RuCoPbO6 (P312), -2.25% uniaxial deformation along [0001] | r²SCAN-L | density of states within about 0.2 eV of the Fermi energy: 0.347 states/eV per atom | spin polarization ratio near the Fermi energy: 68.57 % | maximum local spin moment: 0.949 Bohr magnetons
LaSn (Pm-3m) | WC | density of states within about 0.2 eV of the Fermi energy: 1.462 states/eV per atom | average vF: 3.778 10⁵ m/s
HfZrAg4 (Immm), on the lattice of HfZrZn4 | r²SCAN | density of states within about 0.2 eV of the Fermi energy: 0.598 states/eV per atom
CaLaAg (I4mm), constrained to the CaLaZn lattice | r²SCAN | density of states within about 0.2 eV of the Fermi energy: 1.219 states/eV per atom | average vF: 3.029 10⁵ m/s
Ag3Cu2NiBi2 (R3m), constrained to the Ag3Cu2NiSn2 lattice | DFT-LDA | density of states within about 0.2 eV of the Fermi energy: 0.242 states/eV per atom
FeSi2 (Fm-3m), +1% biaxial strain in the (111) plane | DFT-LDA | density of states within about 0.2 eV of the Fermi energy: 0.859 states/eV per atom | average vF: 4.065 10⁵ m/s
Sc3Cu2Si4 (C2/m) | MVS | density of states within about 0.2 eV of the Fermi energy: 0.272 states/eV per atom
SnSe (P6_3/mmc) | DFT-LDA | density of states within about 0.2 eV of the Fermi energy: 0.221 states/eV per atom | average vF: 7.155 10⁵ m/s | relative energy E_rel (reference: I4/mmm structure): 12.12 meV per atom
Ti2WB2 (P4/mbm) | vdW-DF2 | density of states within about 0.2 eV of the Fermi energy: 0.485 states/eV per atom
CaYSe2 (R-3m), +4.5% isotropic strain within the (0001) plane | WC | density of states within about 0.2 eV of the Fermi energy: 0.456 states/eV per atom | average vF: 5.328 10⁵ m/s
MoSi2-type Ti2Pd (I4/mmm), +1.5% uniaxial strain along [001] | rev-vdW-DF2 | density of states within about 0.2 eV of the Fermi energy: 0.679 states/eV per atom | average vF: 3.942 10⁵ m/s
LaPtPdIn2 (P4/nmm) | GGA-PBEsol | density of states within about 0.2 eV of the Fermi energy: 0.686 states/eV per atom
Y2IrZn (P4/mmm) | GGA-PBEsol | density of states within about 0.2 eV of the Fermi energy: 0.621 states/eV per atom
Ca6Cd2N (Fm-3m) | AM05 (remark: doubtful) | density of states within about 0.2 eV of the Fermi energy: 0.818 states/eV per atom
Mn6GaSn (P4/mmm) | HSE (remark: not the ground state) | density of states within about 0.2 eV of the Fermi energy: 0.478 states/eV per atom | spin polarization ratio near the Fermi energy: -42.29 % | maximum local spin moment: 4.455 Bohr magnetons
FeB (Pnma), NSP calculation | LDA (VWN) | density of states within about 0.2 eV of the Fermi energy: 1.324 states/eV per atom